First-principles data

orthorhombic Sc3CP (Cmcm, No. 63) by PET-OMAD-S (machine-learned potential) => Voigt–Reuss–Hill shear modulus 76.26 GPa, Young's modulus (Voigt–Reuss–Hill average) 184.5 GPa, ν_H 0.210, polycrystalline longitudinal sound velocity 7.517 km/s, isotropic aggregate V_S 4.557 km/s, θ_D^el 594.0 K
tetragonal Mn4WNb5 (P4/mmm, No. 123) by PBEsol => E_form -0.10 eV atom⁻¹
rhombohedral GaAgAu2Sc4 (R-3m, No. 166), (11-20) surface plane, 9.5 Å thick by vdW-DF2 => work function Φ 4.05 eV
ZrTeHI, Se_{Te} in a sheet, site fraction 1/9 by r²SCAN => unit cell dimension a 3.779 angstrom, thickness t measured between outermost atomic centres 4.098 angstrom, average nearest-neighbor distance at the 6-coordinate dopant site 2.753 angstrom, per-atom area change ΔA/A_0 -0.485 %
tetragonal HgCdMg2Se4 (I-42m, No. 121), Bi_{Hg}, site fraction 1/4 by HSE06 => calculated widest band gap in the vicinity of the Fermi level 1.557 eV, calculated E_LUMO − E_HOMO 0.000 eV
LiBiF4 (I41/a), (101) surface, 14.3 Å film by HSE06 => EA 1.43 eV
Hf2VTe6 (C2/m) by rVV10 => magnetic moment 0.18 μ_B/atom
trigonal Ga2Hf6N (P-3m1, No. 164) by r²SCAN+D3(BJ) => V/N 17.9 Å³/atom
trigonal MnKSbI6 (P312, No. 149), (11-20) surface plane, 7.6 Å thick by HSE06 => calculated bandgap energy 3.24 eV
NiTaO4 (I41md) by PET-OMat-S (machine-learned potential) => Voigt–Reuss–Hill shear modulus 56.79 GPa, Young's modulus (Voigt–Reuss–Hill average) 149.8 GPa, C11 292.9 GPa, C12 47.51 GPa, C13 102.8 GPa, C33 167.9 GPa
Sc2InN (Cmcm), (001) surface, 9.0 Å film by AM05 (remark: doubtful: it includes the strain energy of another functional's geometry) => surface energy σ 1.15 J m-2
tetragonal Al7AuLa2 (P4mm, No. 99) by r²SCAN => electronic density of states near the Fermi level (within about 0.4 eV) 0.352 states/eV per atom
D024 TiPt3 (P63/mmc), Au substituting for Pt (site 1 of 2), 1 in 24 by r²SCAN => electronic density of states near the Fermi level (within about 0.4 eV) 0.526 states/eV per atom
tetragonal uranium nitride chloride (UNCl) (P4/nmm, No. 129), (100) surface plane, 7.6 Å thick by PBEsol+SOC (remark: doubtful) => electronic density of states near the Fermi level (within about 0.2 eV) 1.601 states/eV per atom
triclinic InSeO3F (P-1, No. 2), (001) surface plane, 13.1 Å thick by WC => EA 3.85 eV
rhombohedral Zn2AgMg4Sr (R-3m, No. 166), Cd_{Ag}, dopant: Cd, 25% by rVV10 => electronic density of states near the Fermi level (within about 0.4 eV) 0.434 states/eV per atom